Simulation summary

AuTeSe in P2/c, neutral Au-site vacancy (VAu) (4-fold site), supercell size: 24 atoms | mBEEF | density of states within about 0.4 eV of the Fermi level 0.420 states/eV per atom
ScZrRu2 in Fm-3m, neutral Zr-on-Ru antisite, 32-atom cell | v2-sregTM (remark: doubtful: the average over energy may be far from the value at the Fermi level itself, and can even change the other way) | density of states within about 0.4 eV of the Fermi level 0.537 states/eV per atom
ScBiS2 in C2/c, (010) surface, 9.1 Å film | PBEsol | density of states within about 0.4 eV of the Fermi level 0.255 states/eV per atom
Sr<sub>2</sub>ZnGa<sub>4</sub>Ge<sub>3</sub> in P-4m2, neutral Ge antisite on the Ga site (GeGa) (site 3 of 3), supercell size: 30 atoms | r²SCAN+SOC | density of states within about 0.4 eV of the Fermi level 0.256 states/eV per atom